Calculated properties

ωB97X-D3(BJ) gives gaseous AsCl2(OtBu) (name: (tert-butoxy)dichloroarsine) a As-Cl distance (center to ligand) of 2.191 Å, a As-O distance of 1.727 Å, a Cl-As-Cl angle of 97 degrees, a smallest Cl-As-O angle of 103 degrees and a largest Cl-As-O angle of 104 degrees. optB88-vdW//rev-vdW-DF2 gives SiI2N(C(CH3)(NCH3))(CH3) adsorbed on Si-terminated MnP-type RhSi(011) (axes b < a < c) (remark: the same calculation in rev-vdW-DF2 missed its lab check; some starts fell apart, so it may be short-lived) a formation energy (against CH4(g), NH3(g), SiH4(g), HI(g) and H2(g)) of -0.38 eV. DFT-LDA predicts that wurtzite GaN with Mg on 4.17% of the cation sites and Hf on 4.17% of the cation sites (stress-free, one quasi-random Ga44Mg2Hf2N48 cell, single domain) (remark: the same calculation in r2SCAN+rVV10 missed its lab check) has a piezoelectric constant d33 of 3.7 pm/V, a piezoelectric constant d31 of -1.8 pm/V, a piezoelectric constant d15 of -3.6 pm/V and a piezoelectric constant d33,f of a clamped film (along c) of 2.62 pm/V. scalar-relativistic r2SCAN gives an isolated system of one neutral sulfur atom and one neutral selenium atom (S → Se (at rest), vs. E_lab, classical scattering on the repulsive part of V(r), lowest state found) (remark: not checked against measurements) a nuclear stopping cross section (at 141 eV) of 211 eV Å², a nuclear stopping cross section (at 422 eV) of 368 eV Å², a nuclear stopping cross section (at 1406 eV) of 608 eV Å² and a nuclear stopping cross section (at 4218 eV) of 866 eV Å². ωB97M-V/SMD//B3LYP-D4 predicts that the aqueous cleavage of the Zr-O bond of Zr(OH)3-OSi(OH)3 (a cluster model of a silicate of Zr) by acid hydrolysis with H3O⁺ (3 additional explicit water molecules, 1 M etchant, hydrolysis) (remark: this method missed its lab check; includes the metal's uptake of water; the metal may hold too few waters; forms with a further bridge, which can be much lower, were left out) has an electronic energy of the reactant complex relative to the separated reactants of -145.5 kJ/mol, an electronic energy of the transition state relative to the separated reactants (Zr-O breaks) of -83.9 kJ/mol and an electronic energy of the product complex relative to the separated reactants of -116.4 kJ/mol. PBEsol ΔSCF on r2SCAN+rVV10 geometries predicts that a Si atom (bonded to 3 O and C, and to O of the surface) of intact adsorbed Si(nPr)(OMe)3 on hydroxylated monoclinic HfO2(-111) surface (2.3 terminal OH/nm², 2.3 bridging OH/nm²) (adsorbed at an areal density of 0.76/nm²) (remark: its lab check passed, but had no case like this) has a core-level Si 2p3/2 binding energy (from the vacuum level of the adsorbate-free surface, calibrated to one measured line) of 106.91 eV. TASK predicts that a Se vacancy near the interface of amorphous HfO2 on monolayer WSe2 (monolayer WSe2 side of interface 2, 1.6 Å in, site with 3 W neighbours) (remark: one site in one model; one charge is only metastable; the same calculation in HSE06 missed its lab check) has a transition level above valence band of monolayer WSe2 (-1/-2) of 1.77 eV. PBEsol ΔSCF on r2SCAN+rVV10 geometries predicts that a C atom (in C14H16Ru; bonded to 2 C and Ru, and to Ru of the surface) of reacted Ru(EtCp)2 (split into C14H16Ru (on Ru) and 2 × H (on Ru)) on pristine ruthenium (0001) substrate (adsorbed at an areal density of 0.99/nm²) (remark: its lab check passed, but had no case like this; other products may be lower) has a core-level C 1s binding energy (from the Fermi level, calibrated to one measured line) of 284.35 eV. HSE06 on r2SCAN geometries predicts that interstitial Cu in densified vitreous SiO2 (charge state +1, E_F at midgap, averaged over the lowest-energy site of each cell) (remark: not checked against measurements; the glass is a bond-switching model) has a solution energy (against a free Cu atom) of -1.67 eV. LC-ωPBE-D3(BJ)/SMD//B3LYP-D4 gives aqueous-phase scission of the indium–phosphorus bond in In(OH)2(H2O)-PH2 (a molecular model for InP) by HF (no further explicit waters, etchant at 1 mol/L, a path on which the metal first binds the new group) (remark: this method missed its lab check; includes the metal's uptake of water; the metal may hold too few waters) a Gibbs energy of the reactant complex relative to the separated reactants (25 °C) of -29.5 kJ/mol, a Gibbs energy of the first transition state relative to the separated reactants (2 H transfers, 25 °C) of 42.7 kJ/mol, a Gibbs energy of the first intermediate relative to the separated reactants (with the bond whole and no new group other than water on the metal, 25 °C) of 3.3 kJ/mol, a Gibbs energy of the second transition state relative to the separated reactants (In-F forms and H transfer, 25 °C) of 29.1 kJ/mol, a Gibbs energy of the second intermediate relative to the separated reactants (with the bond whole and a new group other than water on the metal, 25 °C) of -18.6 kJ/mol and a Gibbs energy of the third transition state relative to the separated reactants (In-P breaks, 25 °C) of 3.6 kJ/mol. r2SCAN ΔSCF gives the nearest metal to an H on metal at an O vacancy holding one H (charge +1) in amorphous oxide with a metal composition of In:Ga:Zn = 2:3:1 (remark: not checked against measurements; a learned potential made the glass; some sites include a lasting rearrangement of the glass) a scatter (1σ) of the core-level Ga 2p binding-energy shift (over 6 sites where that is Ga) of 0.17 eV. PBEsol ΔSCF on r2SCAN+rVV10 geometries predicts that an S atom (in SH; bonded to H, and to 2 Ta of the surface) of reacted H2S (split into SH (on Ta) and H (on Ta)) on bare cubic TaN(100), distorted (coverage 0.65 per nm²) (remark: its lab check passed, but had no case like this; the thin slab distorts; the surface is metastable, as it has a lower form; the slab is probably too thin, so it may be 0.4 eV off; other products may be lower) has a core-level S 2p3/2 binding energy (from the Fermi level, calibrated to one measured line) of 162.61 eV.